First-principles data

ordered GaSb0.25As0.75 [P-43m]
functional: AMSET without the carriers' screening of phonons (r²SCAN's bands fitted to HSE06's, with spin-orbit coupling)
mobility with 10¹⁹ electrons per cm³ at 600 K by AMSET: 697 cm²/(V s)

Cu2ZnSiTeSe3 [Cm]
functional: AMSET without the carriers' screening of phonons (r²SCAN's bands fitted to HSE06's, with spin-orbit coupling)
mobility with 10¹⁹ electrons per cm³ at 600 K by AMSET: 128 cm²/(V s)

AgInTe2 [I-42d]
functional: AMSET without the carriers' screening of phonons (r²SCAN's bands fitted to HSE06's, with spin-orbit coupling)
mobility with 10¹⁹ electrons per cm³ at 600 K by AMSET: 279 cm²/(V s)